{"formula": "gas-phase dissociation HfCp2Cl⁻ → HfCp2 + Cl⁻", "xc": "ωB97M-V//ωB97X-D3(BJ)", "remark": "not checked against measurements; a ground state's spin is unsure", "0 K dissociation energy [eV]": 2.31}
{"formula": "Mo (single atom) / free-standing pristine 1L 1H-TaS2", "xc": "r2SCAN+rVV10 on rev-vdW-DF2 geometries", "remark": "not checked against measurements; a trap on the path costs more to leave; noisy, as this method makes the sheet falsely magnetic", "barrier to cross the sheet from its landing position [eV]": 2.41}
{"formula": "rutile TiO2 with 2 Al for Ti and 1 O vacancy in 16 formula units", "case": "lowest arrangement found, (101) film at +1% biaxial strain, space group P1", "xc": "r2SCAN+rVV10", "remark": "not checked against measurements; the rutile cell can't hold a distortion that may lower it; for one orientation of the dopants", "ECN of Ti": 5.5, "maximum Ti displacement from the ideal position [Å]": 0.39, "maximum O displacement from the ideal position [Å]": 0.17}
{"formula": "(110) face of tantalum", "xc": "RPBE", "electron work function [eV]": 4.65}
{"formula": "Nb", "sg": "Im-3m", "case": "Al on Nb's site", "xc": "r2SCAN meta-GGA", "remark": "the same calculation in PBEsol missed its lab check", "trace of the relaxation volume tensor [Å3]": -2.5, "slope of the defect formation energy versus biaxial strain in the (110) plane (tensile positive) [meV/%]": 13, "formation energy change per unit tensile strain under [100] uniaxial stress [meV/%]": 8}
{"formula": "zincblende BN", "case": "Cu dopant on a B site, charge -2, no free-carrier scattering, 1e20 defects/cm³", "xc": "r2SCAN + T-matrix and Boltzmann transport", "remark": "this method missed its lab check on dopants that give free carriers", "mean rate of pure mass-difference scattering of phonons by defects at 3 THz [ns⁻¹]": 0.49, "mean rate of pure mass-difference scattering of phonons by defects at 4 THz [ns⁻¹]": 1.9, "mean rate of pure mass-difference scattering of phonons by defects at 6 THz [ns⁻¹]": 20, "mean rate of pure mass-difference scattering of phonons by defects at 8 THz [ns⁻¹]": 240, "mean rate of pure mass-difference scattering of phonons by defects at 12 THz [ns⁻¹]": 130, "mean rate of pure mass-difference scattering of phonons by defects at 16 THz [ns⁻¹]": 66}
{"formula": "amorphous form of InGaZnO4", "case": "In atom (bonded to 5 O; 3.31 Å from the defect) at interstitial H (charge +1; as a hydroxyl; nearest metals Zn at 2.4 Å, Zn at 2.5 Å, Zn at 2.6 Å, In at 2.7 Å and Zn at 2.9 Å)", "xc": "r2SCAN meta-GGA", "remark": "such values missed their lab check, which had only other elements; a learned potential made the glass; includes a lasting rearrangement of the glass", "C_Q(¹¹⁵In) [MHz]": 181, "electric field gradient asymmetry parameter": 0.53}
{"formula": "a-Si3N4 with an areal density of 4.3 per nm² for NH2 and 4.3 per nm² for NH", "case": "reaction N-H* + RuCpEt(CO)2 → N-Ru(C5H5)(CO)2* + C2H6 (RuCpEt(CO)2 = dicarbonyl(cyclopentadienyl)(ethyl)ruthenium), 1.16 nm² cell, gas at 10 Pa", "xc": "transition-state theory on r2SCAN+rVV10", "remark": "this method missed its lab check on sticking probabilities; its edge-sharing tetrahedra may be unusually reactive; one patch of a glass that a learned potential made; the slab has a lower form; with estimated vibrations", "log10 of the first-order pre-exponential factor for reaction of the adsorbed species in s⁻¹ at 250 °C": 11.1, "log10 of the forward rate constant from the adsorbed state (s⁻¹) at 250 °C": -9.8}
{"formula": "aqueous cleavage of the Si-O bond of SiF2-O in the ring SiF2O(SiH2O) (a cluster model of strained SiO2) by F⁻", "case": "3 further explicit waters, etchant at 1 mol/L, associative path", "xc": "DLPNO-CCSD(T)/CBS//B3LYP-D4 plus ωB97M-V/SMD solvation", "remark": "this method missed its lab check; rough, as its top isn't a saddle", "Δ‡G at 25 °C (greatest increase from the reactants or any preceding local minimum) [kJ mol⁻¹]": 41.2, "common logarithm of the transition-state theory (TST) rate per bond per second in 1 molar etchant at 25 °C": 5.6}
{"formula": "tetragonal (P42/nmc) Hf0.5Zr0.5O2 with Mg on 6.25% of the cation sites and compensating vacancies on 3.12% of the O sites", "case": "stress-free, one quasi-random Hf15Zr15Mg2O62 cell", "xc": "r2SCAN+rVV10", "remark": "the tetragonal cell is distorted, and is tetragonal only on average", "effective coordination number (ECN) of Mg": 5.0, "mean bond length around Mg [Å]": 2.060, "effective coordination number (ECN) of Hf": 6.5, "mean bond length around Hf [Å]": 2.126, "effective coordination number (ECN) of Zr": 6.9, "mean bond length around Zr [Å]": 2.158}
{"formula": "Ge dangling bond with three Ge back-bonds in the near-interface region of Ge(001) covered by HfO2", "case": "0.4 Å into the Ge from interface 1, the upper (001) face of Ge against HfO2", "xc": "HISS", "remark": "one site in one model; the same calculation in HSE06 failed its lab check on Si and SiC", "defect level (0/-1) above EV of germanium [eV]": 0.35}
{"formula": "bare copper(111)", "case": "reaction [C4H9O3P]H* + RuCp2 → [C4H9O3P]Ru(C5H5)* + CpH (RuCp2 = bis(cyclopentadienyl)ruthenium) at a full inhibitor layer of butylphosphonic acid (bound by BuPO3H2 → PC4H10O3* + ½ H2; 5.4 per nm²), 1.48 nm² cell", "xc": "r2SCAN+rVV10", "remark": "not checked against measurements; from a constrained structure, not a true saddle", "TS energy relative to separated reactants [eV]": 5.84, "reaction barrier from the adsorbed state [eV]": 6.29}
{"formula": "amorphous form of Ga2O3", "case": "O atom (bonded to 3 Ga; 3.82 Å from the defect) at an O vacancy (charge 0; the missing O was bonded to 3 Ga; nearest metals Ga at 1.4 Å, Ga at 1.6 Å, Ga at 2.1 Å, Ga at 3.0 Å and Ga at 3.4 Å)", "xc": "r2SCAN meta-GGA", "remark": "not checked against measurements; a learned potential made the glass; with the core hole its sign may differ", "initial-state contribution to the O 1s binding energy shift from the average over O atoms in the defect-free film [eV]": -0.29, "initial-state ΔBE(O 1s) vs. the same atom without the defect [eV]": -0.06}
{"formula": "F atom elimination from FeF2(CO)2 upon gas-phase electron capture to leave the FeF(CO)2⁻ anion", "xc": "r2SCAN-D4//ωB97X-D3(BJ)", "remark": "not checked against measurements", "thermodynamic threshold (T = 0 K) [eV]": 1.87}
{"formula": "the reaction cyclo[CCCH2CHCCCH2CH]* → CCH2CHCCCH2CHC* on Ir(111)", "xc": "harmonic transition-state theory on RPBE//rev-vdW-DF2", "lg(k_fwd/s⁻¹) at 200 °C": 0.6, "lg(k_fwd/s⁻¹) at 300 °C": 2.9, "lg(k_fwd/s⁻¹) at 400 °C": 4.5, "lg(k_rev/s⁻¹) at 300 °C": -3.9}
{"formula": "bare Ru(0001)", "case": "(cyclopentadienyl)tris(dimethylamido)hafnium adsorbed on a full inhibitor layer of acetic acid (bound by AcOH → C2H3O2* + ½ H2; 7.6 per nm²), 1.57 nm² cell", "xc": "optB88-vdW//r2SCAN+rVV10", "remark": "not checked against measurements", "energy of molecular adsorption, with negative values meaning bound [eV]": -0.78}